Calculated properties

r2SCAN + spin-orbit coupling run on CaMgS2 (Cmcm) finished: SOC-induced valence-band spin splitting = 0.00 meV, spin-splitting parameter α of the valence band = 0.00 eV Å, spin splitting ΔCB = 0.00 meV, coefficient α of the linear-in-k spin splitting in the conduction band = 0.00 eV Å